Simulation summary

Within DD-PBE0 on HSE06 geometries, a substitutional nitrogen impurity at the oxygen site in ZnO (charge 0, spin 1/2, about Cs symmetry, nucleus: O with 4 Zn at 1.98 to 1.99 Å, 3.14 Å from the atom with the most spin) (remark: its structure isn't quite that of the measured centre) is found to have a ¹⁷O A_iso of -11.6 MHz, a ¹⁷O anisotropic hfi parameter (A∥ − a)/2 of -8.19 MHz, a quadrupolar coupling constant χ of oxygen-17 of -0.83 MHz and a net unpaired spin inside the atomic Voronoi polyhedron of 0.046 electrons. Within PBEsol on r2SCAN geometries, Al on In's site at the inversion domain boundary of the type IDB* on (10-10) in InN (P63mc) (charge 0) (remark: not checked against measurements) is found to have a ΔE_seg (site adjacent to the fault plane, nearest position, negative = segregation favored) of -0.033 eV and an E_seg at the most stable site near the fault, negative for binding of -0.105 eV.